DFT results

crystal & system & theory & remark & result \\
\hline
amorphous Ge28Se62S10 & - & r²SCAN+rVV10 & a learned potential made the glass; this method failed its lab check; its conductivities tend to be low & Allen-Feldman thermal conductivity at 600 K 0.140 W/m-K \\
La$_{40}$O$_{60}$ glass & $\mathrm{Ce_{La}}$, site-averaged, E$_F$ at VBM, μ from fcc Ce and dhcp La & r2SCAN meta-GGA & the same calculation in HSE06 failed its lab check; a learned potential made the glass; a lower structure may be missing & formation energy in charge state -1 3.38 eV \\
22.7In$_2$O$_3$–41.7SnO$_2$–35.6ZnO glass (mol%) & - & r²SCAN+rVV10 & a learned potential made the glass & c$_v$ (harmonic, 100 K) 0.175 J/g·K; c$_v$ (harmonic, 150 K) 0.254 J/g·K; c$_v$ (harmonic, 200 K) 0.314 J/g·K; c$_v$ (harmonic, 250 K) 0.359 J/g·K; c$_v$ (harmonic, 300 K) 0.390 J/g·K; c$_v$ (harmonic, 400 K) 0.430 J/g·K \\
amorphous Fe37B32Co31 & - & r2SCAN meta-GGA & a learned potential made the glass; this method failed its lab check & vibrational thermal conductivity at 300 K 0.87 W/m-K \\